Calculated properties

| crystal | space group | case | theory | surface formation energy [J m-2] |
|---|---|---|---|---|
| CoP2S6Zn | #4 | (100)-oriented surface | r2SCAN+rVV10 | 0.42 |